{"compound": "S at the Σ5 (310)[001] symmetric tilt grain boundary in bcc Mo", "system": "substituting on the most open Mo site, one solute atom per 0.78 nm²", "method": "DFT-r2SCAN", "remark": "this method missed its lab check", "segregation energy from a substitutional site in bulk Mo (negative if bound) [eV]": -1.58}